Simulation summary

| Crystal | Symmetry | measured | Theory | Remark | Formation energy from the elements [eV per atom] |
|---|---|---|---|---|---|
| La4NiO7 | C2/m | - | PBE+U | - | -3.4 |
| HfMoCO | P3m1 | - | LDA | - | -1.2 |
| Li2ScTaRh4 | R-3m | - | MS2 | doubtful: it includes the strain energy of another functional's geometry | -0.5 |
| GeSiCSn | Pmm2 | - | PET-OMat-S (machine-learned potential) | - | 0.4 |
| RbO | P63/mmc | Rb2O2 (Immm): formation enthalpy = -472 kJ/mol (298 K) | WC | - | -1.2 |
| SrBaH4 | P4/mmm | - | AM05 | - | -0.6 |
| ScP2 | P6/mmm | - | PBEsol | - | -0.6 |
| HfTiN | Cmmm | - | PBE | - | -1.3 |
| TiNbRu2 | Pmma | - | MACE-MPA-0 (machine-learned potential) | - | -0.5 |
| ZrNbAu2 | Amm2 | - | PBE | - | -0.2 |
| HfTiS4 | I-4m2 | - | MACE-MPA-0 (machine-learned potential) | - | -1.3 |
| Ni4Ge3Si3 | P-6m2 | - | LDA | doubtful: it includes the strain energy of another functional's geometry | -0.4 |
| IrCo2NiPt4 | P4/mmm | - | r²SCAN | doubtful: it includes the strain energy of another functional's geometry | 0.0 |
| PtCoB2 | I-4m2 | - | LDA | - | -0.2 |
| Nb2WTaO8 | Pmmm | - | r²SCAN | doubtful: it includes the strain energy of another functional's geometry | -2.5 |
| CdI2-type silicon(IV) sulfide | - | SiS2 (Ibam): formation enthalpy = -250.6 kJ/mol (298 K) | PBE+D3(BJ) | - | -0.7 |
| Ag2PbHfO4 | P-3m1 | - | MACE-MPA-0 (machine-learned potential) | - | -1.4 |
| AlPb2VO6 | Amm2 | - | PBEsol | doubtful: it includes the strain energy of another functional's geometry | -2.1 |
| AuNi3Sn4 | Pmma | - | r²SCAN+rVV10 | doubtful: it includes the strain energy of another functional's geometry | -0.2 |
| ScTaO4 (scandium orthotantalate) | Cmc21 | - | PBE | doubtful: it includes the strain energy of another functional's geometry | -3.1 |
| Y3NbO7 | Cmcm | - | PBE | - | -3.4 |
| CuPd2AuSn2 | P-3m1 | - | LDA | doubtful: it includes the strain energy of another functional's geometry | -0.2 |
| Hf5CP4 | R-3m | - | PBEsol | - | -1.2 |
| PtCu2 | P-3m1 | - | PBEsol | - | -0.1 |
| WPO5 | P4/nmm | - | PBEsol | - | -2.2 |
| Sn3ZnO4 | C2/m | - | rev-vdW-DF2 | - | -1.3 |
| PdNi3Si2 | P-3m1 | - | PBE | - | -0.5 |
| MgFeNi4O8 | F-43m | - | PBE+U | - | -1.4 |
| Li2SrTa2Te7 | I4/mmm | - | PBEsol | - | -0.4 |
| GeSc2Te4 | R-3m | - | LDA | - | -0.3 |
| FePtNi2 | Cmmm | - | PBEsol | - | -0.1 |
| double perovskite LiBa2ReO6 | - | - | PBE | - | -2.4 |